Calculated properties

[PBEsol] ZrMo2N3 (space group P63/mcm): elastic constant C33 = 758.1 GPa, elastic constant C44 = 234.8 GPa, Poisson's ratio (Hill average) = 0.269
[PBEsol] LiCaAs (space group P4/nmm): elastic constant C33 = 63.30 GPa, elastic constant C44 = 40.57 GPa, Poisson's ratio (Hill average) = 0.192, longitudinal speed of sound in a polycrystal = 5.344 km/s, transverse speed of sound in a polycrystal = 3.299 km/s, elastic Debye temperature = 397.7 K